DFT results

Calculations on alpha-LiH2N (I-4) (-4.5% biaxial strain in the (110) plane) with DFT-r2SCAN yield an elastic strain energy of 6.975 meV per atom and a mean in-plane stress σ∥ (positive = tensile) of -3.363 GPa.

Calculations on TiVO₄ (P4̄2₁m) (-1% uniaxial strain along [001]) with PET-OMat-S (machine-learned potential) yield an elastic strain energy of 0.877 meV per atom and a uniaxial normal stress (compression negative) of -2.718 GPa.

Calculations on TiVGa₅ (Pmc2₁) (+2% biaxial strain in the (010) plane, other dimensions held) with PET-OMAD-S (machine-learned potential) yield an elastic strain energy of 9.366 meV per atom and a mean in-plane stress σ∥ (positive = tensile) of 4.642 GPa.

With DFT-PBE, we obtain for Sc₆AlInN₈ (P2/m) (-0.5% uniaxial strain along [010]) an elastic strain energy of 0.347 meV per atom and a uniaxial normal stress (compression negative) of -1.777 GPa.